First-principles data

1. Mg3FeO4 [Pm-3m, no. 221]: DFT (r2SCAN) (remark: not the ground state) length of lattice vector a 4.232 angstrom, ρ 4.223 g/cm3, mean nearest-neighbour distance 2.116 angstrom
2. LiNbO3-type MgTiO3 [R3c, no. 161]: DFT (r2SCAN) length of lattice vector a 5.069 angstrom, unit-cell parameter c 13.74 angstrom, ρ 3.916 g/cm3, mean nearest-neighbour distance 1.888 angstrom, minimum first-shell coordination distance d_min of Mg 2.045 angstrom, first-shell Mg bond distance (max.) 2.138 angstrom [measured: a = 5.077, c = 13.716 Å (LiNbO3-type, quenched from 21 GPa and 1600 °C, measured at ambient pressure, powder X-ray diffraction); MgTiO3 (hexagonal, R-3): density 3.91 g/cm³]
3. Zr3PtNi2Zn3 [P-62m, no. 189]: DFT-PBEsol length of lattice vector a 6.920 angstrom, unit-cell parameter c 3.423 angstrom, ρ 9.151 g/cm3, mean nearest-neighbour distance 2.596 angstrom
4. InAl2BN4 [P-42m, no. 111], uniaxial strain ε = +3.6% along [001]: DFT (r2SCAN) length of lattice vector a 4.335 angstrom, unit-cell parameter c 4.427 angstrom, ρ 4.704 g/cm3, mean nearest-neighbour distance 1.788 angstrom, minimum first-shell coordination distance d_min of N 1.675 angstrom, first-shell N bond distance (max.) 1.675 angstrom
5. Ba2V2O7 [C2/m, no. 12]: DFT (r2SCAN) length of lattice vector a 8.005 angstrom, b-axis length 10.13 angstrom, unit-cell parameter c 5.052 angstrom, ρ 4.019 g/cm3, mean nearest-neighbour distance 1.874 angstrom, lattice angle β of the conventional cell 99.84 deg
6. LaY3Pd4O10 [Pm], +2.4% biaxial strain in the (001) plane: DFT (r2SCAN) length of lattice vector a 6.633 angstrom, b-axis length 5.643 angstrom, unit-cell parameter c 6.319 angstrom, ρ 6.962 g/cm3, mean nearest-neighbour distance 2.106 angstrom, minimum first-shell coordination distance d_min of Pd 2.020 angstrom
7. Hg3SSe2 [P3m1, no. 156], uniaxial strain ε = -0.8% along [11-20]: DFT (r2SCAN) length of lattice vector a 4.317 angstrom, unit-cell parameter c 21.20 angstrom, ρ 7.735 g/cm3, mean nearest-neighbour distance 2.627 angstrom, minimum first-shell coordination distance d_min of Hg 2.569 angstrom, first-shell Hg bond distance (max.) 2.693 angstrom
8. L12 PdCu3: DFT (r2SCAN) length of lattice vector a 3.672 angstrom, ρ 9.963 g/cm3, mean nearest-neighbour distance 2.596 angstrom, minimum first-shell coordination distance d_min of Cu 2.596 angstrom, first-shell Cu bond distance (max.) 2.596 angstrom [measured: a = 3.7 Å (L1_2 (AuCu3 type), composition approximate)]
9. CaMnRhP2 [I-4m2]: DFT (r2SCAN) length of lattice vector a 3.954 angstrom, unit-cell parameter c 9.866 angstrom, ρ 5.596 g/cm3, mean nearest-neighbour distance 2.445 angstrom, minimum first-shell coordination distance d_min of Mn 2.282 angstrom, first-shell Mn bond distance (max.) 2.282 angstrom
10. TaTi5C4Si2 [P3m1, no. 156]: DFT (r2SCAN) length of lattice vector a 3.073 angstrom, unit-cell parameter c 17.75 angstrom, ρ 5.997 g/cm3, mean nearest-neighbour distance 2.216 angstrom
11. TePI [P3m1, no. 156]: r2SCAN+D3(BJ) length of lattice vector a 3.929 angstrom, unit-cell parameter c 6.665 angstrom, ρ 5.321 g/cm3, mean nearest-neighbour distance 2.785 angstrom, average bond length from P to its 6 closest atoms 2.826 angstrom
12. Be4Se3O [P-43m, no. 215]: DFT (r2SCAN) length of lattice vector a 4.834 angstrom, ρ 4.248 g/cm3, mean nearest-neighbour distance 1.946 angstrom, minimum first-shell coordination distance d_min of Se 2.215 angstrom, first-shell Se bond distance (max.) 2.215 angstrom
13. Cr3Si-type Mo3Sn: DFT (r2SCAN) length of lattice vector a 5.093 angstrom, ρ 10.22 g/cm3, mean nearest-neighbour distance 2.622 angstrom [measured: a = 5.094 Å (A15)]
14. MgCd2ZnSe4 [Pm], at 0.5 GPa: DFT (r2SCAN) length of lattice vector a 6.893 angstrom, b-axis length 4.199 angstrom, unit-cell parameter c 7.297 angstrom, ρ 4.957 g/cm3, mean nearest-neighbour distance 2.532 angstrom, minimum first-shell coordination distance d_min of Mg 2.558 angstrom
15. Tl2HSBr [P2_1/m, no. 11], uniaxial strain ε = -1% along [100]: DFT (r2SCAN) length of lattice vector a 6.551 angstrom, b-axis length 4.676 angstrom, unit-cell parameter c 9.382 angstrom, ρ 6.399 g/cm3, mean nearest-neighbour distance 2.394 angstrom, minimum first-shell coordination distance d_min of Tl 3.095 angstrom
16. Mg2ZnO3 [I4/mmm], +1.6% uniaxial strain along [001]: DFT (r2SCAN) length of lattice vector a 2.976 angstrom, unit-cell parameter c 12.86 angstrom, ρ 4.722 g/cm3, mean nearest-neighbour distance 2.105 angstrom, minimum first-shell coordination distance d_min of O 2.104 angstrom, first-shell O bond distance (max.) 2.167 angstrom
17. OF2 [I4_1/amd, no. 141], P = 1 GPa: HSE06+D3 length of lattice vector a 7.011 angstrom, unit-cell parameter c 7.401 angstrom, ρ 1.971 g/cm3, mean nearest-neighbour distance 1.391 angstrom, minimum first-shell coordination distance d_min of F 1.391 angstrom, first-shell F bond distance (max.) 1.391 angstrom
18. Rb2AuCuSe2 [C2/m, no. 12], uniaxial strain ε = -1% along [100]: DFT (r2SCAN) length of lattice vector a 15.13 angstrom, b-axis length 5.146 angstrom, unit-cell parameter c 5.274 angstrom, ρ 4.767 g/cm3, mean nearest-neighbour distance 2.692 angstrom, minimum first-shell coordination distance d_min of Au 2.462 angstrom
19. Sn2Ge3S2Se3 [R3m, no. 160], uniaxial strain ε = -1.5% along [0001]: DFT (r2SCAN) length of lattice vector a 3.964 angstrom, unit-cell parameter c 53.68 angstrom, ρ 5.158 g/cm3, mean nearest-neighbour distance 2.666 angstrom, minimum first-shell coordination distance d_min of Sn 2.688 angstrom, first-shell Sn bond distance (max.) 3.344 angstrom
20. V4ZnGeC2 [P-6m2, no. 187]: DFT (r2SCAN) length of lattice vector a 2.951 angstrom, unit-cell parameter c 12.53 angstrom, ρ 6.428 g/cm3, mean nearest-neighbour distance 2.174 angstrom
21. Pt4AgTiCu4 [Pmmm, no. 47], under biaxial strain of -3% in the (100) plane: DFT (r2SCAN) length of lattice vector a 2.951 angstrom, b-axis length 3.461 angstrom, unit-cell parameter c 13.49 angstrom, ρ 14.35 g/cm3, mean nearest-neighbour distance 2.619 angstrom, minimum first-shell coordination distance d_min of Pt 2.612 angstrom
22. Al4PAs3 [Amm2, no. 38], P = 4 GPa: DFT (r2SCAN) length of lattice vector a 3.918 angstrom, b-axis length 7.835 angstrom, unit-cell parameter c 11.08 angstrom, ρ 3.552 g/cm3, mean nearest-neighbour distance 2.381 angstrom, minimum first-shell coordination distance d_min of As 2.402 angstrom
23. InAl2NP2 [I-4m2, no. 119]: DFT (r2SCAN) length of lattice vector a 3.731 angstrom, unit-cell parameter c 15.32 angstrom, ρ 3.811 g/cm3, mean nearest-neighbour distance 2.205 angstrom, minimum first-shell coordination distance d_min of P 2.320 angstrom, first-shell P bond distance (max.) 2.479 angstrom
24. MgAg2SnS4 [I-4, no. 82]: hybrid DFT (HSE06) length of lattice vector a 5.858 angstrom, unit-cell parameter c 11.24 angstrom, ρ 4.192 g/cm3, mean nearest-neighbour distance 2.456 angstrom, average bond length from Ag to its 4 closest atoms 2.582 angstrom